Calculated properties

Crystal & Symmetry & Method & Remark & Average electron effective mass [m0] \\
\hline
In2Sb4O8BrCl & I4/mmm & r2SCAN & - & 0.27 \\
ZrTi4O10 & P-3m1 & r2SCAN & doubtful & 1.53 \\
monoclinic C$_{7}$H$_{4}$BrNO & P2$_{1}$, monoclinic & rVV10 & doubtful & 5.74 \\
monoclinic As1 F1 O4 Ti1 & C2/m, monoclinic & r2SCAN & doubtful & 5.10 \\